Simulation summary

- Zr2Se (P-3m1): r²SCAN ΔHf -0.99 eV/atom
- Sc3IrRuTl (I4/mmm): vdW-DF (remark: doubtful: it includes the strain energy of another functional's geometry) ΔHf -0.69 eV/atom
- BaMgF4 (Cmc21): r²SCAN ΔHf -4.02 eV/atom
- CaTlSbCl6 (P312): r²SCAN ΔHf -1.62 eV/atom
- V7Cr (I4/mmm): HSE ΔHf 0.11 eV/atom
- NbW2B6 (R-3m): optB88-vdW ΔHf -0.27 eV/atom
- Sc3Ru2Pt (P4/mmm): r²SCAN ΔHf -0.91 eV/atom
- Ti2VZn (P4/mmm): RPA@r²SCAN ΔHf -0.07 eV/atom
- CdHg2S3 (P3m1): GGA-PBEsol ΔHf -0.35 eV/atom
- TaNi6Al (P4/mmm): r²SCAN ΔHf -0.41 eV/atom
- DyIrSi3 (I4mm): r²SCAN ΔHf -0.84 eV/atom
- Pt5Al (P4/mmm): LDA ΔHf -0.40 eV/atom